Li2Pd (space group P6/mmm, #191)
functional: DFT-r2SCAN
plasma frequency: 6.03 eV
vF,rms: 9.18 ×10⁵ m/s
ρ·λ: 12.7 ×10⁻¹⁶ Ω m²
lowest plasma frequency ωp: 4.64 eV
ωp,max: 8.12 eV
product of bulk resistivity and mean free path (ρ0λ) along the optimal axis: 7.31 ×10⁻¹⁶ Ω m²

WMo5Rh6 (space group Cmmm, #65)
functional: DFT-r2SCAN
plasma frequency: 6.88 eV
vF,rms: 7.32 ×10⁵ m/s
ρ·λ: 8.03 ×10⁻¹⁶ Ω m²
lowest plasma frequency ωp: 6.71 eV
ωp,max: 7.18 eV
product of bulk resistivity and mean free path (ρ0λ) along the optimal axis: 7.46 ×10⁻¹⁶ Ω m²

CaRh3Ge2 (space group P6/mmm, #191)
functional: DFT-r2SCAN
plasma frequency: 5.47 eV
vF,rms: 7.04 ×10⁵ m/s
ρ·λ: 12.4 ×10⁻¹⁶ Ω m²
lowest plasma frequency ωp: 3.18 eV
ωp,max: 8.35 eV
product of bulk resistivity and mean free path (ρ0λ) along the optimal axis: 5.74 ×10⁻¹⁶ Ω m²

Sr4BiSbN (space group Cmcm, #63)
functional: r2SCAN+rVV10
plasma frequency: 2.13 eV
vF,rms: 3.28 ×10⁵ m/s
ρ·λ: 37.7 ×10⁻¹⁶ Ω m²
lowest plasma frequency ωp: 1.61 eV
ωp,max: 2.37 eV
product of bulk resistivity and mean free path (ρ0λ) along the optimal axis: 30.8 ×10⁻¹⁶ Ω m²